Computed values

At the HSE03 level, a thin (11-20)-oriented layer of Mg2PbS3 (roughly 8 angstroms thick, using the ordered phase's crystallographic axes) shows a VBM depth below vacuum of 5.13 eV.
At the r2SCAN meta-GGA level, HgIn2PbI4 [C2/m] shows a harmonic average of the effective mass of holes over crystal directions of 0.585 m_0.
According to DFT (PBEsol), Ba2TaS2Se2 [I4/mmm] has a bulk elastic modulus of 66 GPa.
At the DFT-LDA level, the (001) surface of FeSeS [P213] (13.8 Å film) (remark: doubtful: it includes the strain energy of another functional's geometry) shows a surface energy γ of 1.42 J m-2.
At the SOGGA level, SrRh2Ga2(100) surface [I4/mmm] (8.6-Å-thick slab) shows a near-Fermi-level density of states (DOS, window half-width ≈ 0.2 eV) of 0.458 states/eV per atom.
At the BLYP level, the neutral oxygen interstitial in Pt7Ni [Fm-3m] (supercell size: 32 atoms) (remark: doubtful) shows a total spin moment ms of the cell of 5.263 Bohr magnetons.
According to r2SCAN+SOC, a gallium substitutional on platinum in Mg4Pt2PdAu [R-3m] (1-in-8 replacement) (remark: doubtful: it includes the strain energy of another functional's geometry) has a substitution energy E_sub of 1.34 eV.
According to rVV10, neutral interstitial vanadium in Mo3VS6Se2 [Cm] (supercell size: 24 atoms) (remark: doubtful: the cells may differ in a second way, such as a distortion that only some of them made, so their differences needn't come from the stated change) has a near-Fermi-level density of states (DOS, window half-width ≈ 0.4 eV) of 0.297 states/eV per atom.
At the DFT (PBEsol) level, a gold substitutional on indium in rh-indium sesquioxide (x_Au = 3.57%) (remark: doubtful: the moment doesn't fit the electron count, so bands are partly filled on this k-mesh) shows a total spin moment ms of the cell of 1.75 Bohr magnetons and a maximum local spin moment of 0.712 Bohr magnetons.
According to DFT (PBEsol), a neutral vacancy on the rhodium sublattice (4-fold site) in Yb4Rh7Ge6 [Im-3m] (relative to the pure elements, supercell of 34 atoms) (remark: doubtful) has a defect formation energy of 1.80 eV.
At the WC level, a thin (11-20)-oriented layer of BaAlSnH (roughly 11 angstroms thick, using the ordered phase's crystallographic axes) shows an E_vac − E_CBM of 3.32 eV.
At the DFT (PBEsol) level, Sc4AsSe4 [I4/m] (remark: without LO-TO splitting) shows a maximum zone-center phonon frequency (no LO-TO splitting) of 256 cm⁻¹.
According to HSE06 hybrid DFT, the (001) surface of Y6Ru5Ag [Immm] (14.3 Å film) (remark: doubtful: it includes the strain energy of another functional's geometry) has a surface energy γ of 1.78 J m-2.
At the HSE06 hybrid DFT level, a neutral vacancy on the tin sublattice in SrAu2ZnSn [I-4m2] (relative to the pure elements, supercell of 25 atoms) (remark: doubtful: it includes the strain energy of another functional's geometry) shows a defect formation energy of 1.27 eV.
At the HSE06 hybrid DFT level, Ag2CuSnSe4(100) surface [I-4] (11.7-Å-thick slab) shows a computed energy band gap of 0.18 eV.
According to r2SCAN+SOC, a neutral vacancy on the ruthenium sublattice (next to 8 Al) in RuCoAl2 [Pmm2] (supercell size: 24 atoms) has a near-Fermi-level density of states (DOS, window half-width ≈ 0.4 eV) of 0.478 states/eV per atom.